Computed values

r2SCAN gives Sc5Rh2In4(010) in Pbam (In termination above Sc) a work function of 3.87 eV.
r²SCAN with HSE06 band edges gives RuSi4P4 in P1 a p-type limit of E_F − E_V of 0.41 eV and an n-type doping limit (E_CBM − E_F) of -0.21 eV.
r²SCAN with HSE06 band edges gives a vacant O site in Cd3O2S in Cc (4a (0.41, 0.26, 0.64), allowed μ_i giving the lowest defect ΔH_f) (remark: further charges may be stable) a formation energy at the VBM for charge state +2 of -1.79 eV and a formation energy at the VBM for charge state 0 of 0.37 eV.
r2SCAN predicts that the (10-10) surface of La5NiPb3 in P63/mcm (ending in Pb over La) has a work function of 3.77 eV.
r²SCAN+rVV10 predicts that MgCd2Se2S(100) in Cmc2_1 (CdSe termination above MgS, from the bulk band edges) has a CBM depth below vacuum of 4.52 eV.
HSE06 gives O on the P site in Zn2Ge2As3P in C2 a (1+/0) charge transition level above the VBM of 0.39 eV, a (1+/0) charge transition level below the CBM of 0.96 eV, a (0/1−) charge transition level above the VBM of 0.59 eV and a (0/1−) charge transition level below the CBM of 0.76 eV.
r2SCAN predicts that Y2Co3Ni(01-12) in R-3m (a half-occupied layer of CoNi termination above Y) has a work function of 3.29 eV.
DD-RSH-CAM predicts that a vacant O site in V2WO8 in Cm (Wyckoff site 2a, x = 0.0, y = 0, z = 0.62) (remark: further charges may be stable) has a (2+/1+) charge transition level above the VBM of 1.82 eV and a (2+/1+) charge transition level below the CBM of 1.92 eV.
r2SCAN predicts that BeS(11-20) in P6_3mc (BeS termination above BeS) has a depth of empty surface states below the conduction band minimum of 0.34 eV and an average surface stress (f_xx + f_yy)/2 (positive in tension) of 0.3 N/m.
r²SCAN+rVV10 gives Ag2SnTeSe2(100) in Cmc2_1 (AgSe termination above SnTe, from the bulk band edges) an E_vac − E_VBM of 5.24 eV.
r2SCAN predicts that a neutral vacant Ba site in double perovskite Ba2CaMoO6 (barium chemical potential at its upper limit) has a formation enthalpy of 8.90 eV.
r²SCAN+rVV10 predicts that the (001) surface of Na2YbCdSb2 in Pmc21 (ending in Na over Yb) has a work function of 2.95 eV.
r2SCAN gives AlB2-type GdB2(10-10) (a half-occupied layer of Gd termination above B) a surface energy σ of 2.06 J m-2.
HSE06 gives CaWO4(001) in I4_1/a (2 O termination above CaW, from the bulk band edges) an E_vac − E_VBM of 8.69 eV.
r²SCAN with HSE06 band edges gives N on the S site in Cu2BeSiS4 in I-42m a (0/1−) charge transition level above the VBM of 0.86 eV and a (0/1−) charge transition level below the CBM of 1.85 eV.
r²SCAN with HSE06 band edges gives N on the Se site in Cu6TaNbSe8 in F-43m (Wyckoff 16e, fractional coordinates (0.12, 0.12, 0.12), defect formation energy minimized over allowed chemical potentials) (remark: further charges may be stable) a formation energy at the VBM for charge state -1 of 3.33 eV.